1. VNiRuGe (I-4m2): r²SCAN avg. spin mag. moment per V (own + induced) 0.95 μB
2. BaPtP2O7 (#62): r²SCAN shifted to the HSE06 gap static refractive index n(0) 1.79, optical dielectric constant 3.21, index of refraction n for 589 nm light 1.83, optical anisotropy Δn in the long-wavelength limit 0.090, Δn(589 nm) 0.122, direct absorption edge (α = 1 μm⁻¹) 4.56 eV
3. La2Rh12Si7 (#174): r²SCAN average volume of lanthanum atoms by Bader partitioning 19.0 Å^3, average volume of rhodium atoms by Bader partitioning 17.0 Å^3, average volume of silicon atoms by Bader partitioning 10.8 Å^3
4. HfRuSn (#62): r²SCAN formation enthalpy -0.45 eV atom⁻¹
5. Fe2IrPt (#65): r²SCAN formation enthalpy -0.26 eV atom⁻¹
6. YAu2ZnGa (#119): r²SCAN density of states at the Fermi level 0.43 per eV per atom
7. Y2Ni15Ir2 (#166): r²SCAN yttrium electric field gradient (V_zz) -0.20 ×10²¹ V/m², quadrupole asymmetry parameter for yttrium 0.00
8. Tl2MnI2Br2 (#12): r²SCAN+U+rVV10 in-plane conduction-band effective mass 0.73 m₀, electron density-of-states effective mass 1.5 m₀, effective density of states for electrons at T = 300 K 4.7e+19 cm^-3, energy separation to the next conduction band of the same spin 0.18 eV, effective mass (holes) 0.78 m₀, in-plane hole mass 0.79 m₀
9. NiPdAu2O4 (C2/m): HSE06 largest sphere-integrated Ni moment magnitude 1.70 μB
10. NaTl2PaBr8 (#10): HSE06 computed smallest valence-to-conduction band separation at the same k-point 2.03 eV, computed electronic band gap E_g with SOC included 1.84 eV, computed smallest direct gap including spin–orbit coupling (SOC) 1.87 eV
11. CeZr2N4 (R-3m): r²SCAN energy above the convex hull 41 meV per atom, cohesive energy 6.65 eV atom⁻¹, ρ 6.79 g/cm³
12. MnPt3O8 (#166): r²SCAN+rVV10 hole effective mass in the ab plane 3.8 m₀, m_h* along c 21 m₀
13. VIr7 (#225): r²SCAN imaginary part of the dielectric constant due to interband transitions at 0.5 eV 111, imaginary part of the dielectric constant due to interband transitions at 0.75 eV 108, imaginary part of the dielectric constant due to interband transitions at 1 eV 63, imaginary part of the dielectric constant due to interband transitions at 1.25 eV 48, imaginary part of the dielectric constant due to interband transitions at 1.5 eV 44, imaginary part of the dielectric constant due to interband transitions at 2 eV 41
14. SrLaAgTeSe2 (#63): r²SCAN+rVV10 formation enthalpy -1.67 eV atom⁻¹
15. perovskite-type PrRh3B: r²SCAN density of states at the Fermi level 0.55 per eV per atom
16. AgGaAl2 (#166): r²SCAN unscreened Drude plasma energy 9.15 eV, unscreened plasma energy (minimum over polarisation directions) 7.39 eV, lowest bulk plasmon energy 14.09 eV, plasmonic FOM (−Re ε/Im ε) at 633 nm 0.63, fraction of incident sunlight absorbed by an opaque specimen 19 %, daylight transmission at 10 nm thickness 9 %